Computed values

Hf₂IrPd [C2/m]
functional: r2SCAN meta-GGA
bulk elastic modulus: 165 GPa

NiRuGa₂ [P4/mmm]
functional: r2SCAN meta-GGA
bulk elastic modulus: 203 GPa

Ta₈CN₇ [Fm3̄m]
functional: r2SCAN meta-GGA
bulk elastic modulus: 344 GPa

La₄Ir₂Pd [C2/m]
functional: r2SCAN meta-GGA
bulk elastic modulus: 54 GPa

Ru₃Al₂Si₃ [P1̄]
functional: r2SCAN meta-GGA
bulk elastic modulus: 198 GPa

GaTiSe₃ [Pnma]
functional: r²SCAN+rVV10
bulk elastic modulus: 34 GPa

TaV₅Ir₂ [P4̄m2]
functional: r2SCAN meta-GGA
bulk elastic modulus: 254 GPa

MgMnP₂O₇ [P1̄]
functional: r²SCAN+U
bulk elastic modulus: 121 GPa